1. Fe2RhSn (F-43m): DFT (r2SCAN) cell volume per atom 14.4 Å³ per atom
2. Tl3PrDy2Te6 (C2/m): r2SCAN+rVV10 n-type DOS effective mass 2.4 m0, effective density of states at the conduction band edge at 300 K 9.5e+19 cm^-3, energy distance from the lowest conduction band to the next 0.07 eV, effective hole mass 0.22 m0, hole density-of-states effective mass 0.22 m0, VB effective density of states at 300 K 2.5e+18 cm^-3